DFT results

CoMg4Ca [Cmmm] by PBE => largest spin moment on one atom 0.670 μB
InTiN2 [C2/m], ε_[010] = -0.5%, uniaxial by PBE => lattice constant a 10.43 Å, lattice constant b 3.120 Å, lattice constant c 5.727 Å, density 6.881 g/cm³, mean distance to the nearest neighbour 2.154 Å, shortest distance from In to its first shell of neighbours 2.213 Å